DFT results

Calculations on SiHBr$_{2}$/MoSi$_{2}$(110) (tetragonal phase, Mo/Si-terminated) with rev-vdW-DF2 (remark: some starts fell apart, so it may be short-lived) yield a minimum adsorbate–surface Br–Mo distance of 2.76 Å, a minimum adsorbate–surface Si–Mo distance of 2.48 Å, a nearest-neighbour distance from adsorbate Si to surface Si of 2.76 Å, a maximum Br–Si bond distance in the adsorbate of 2.56 Å and a Si-H bond length of the adsorbed species of 1.51 Å.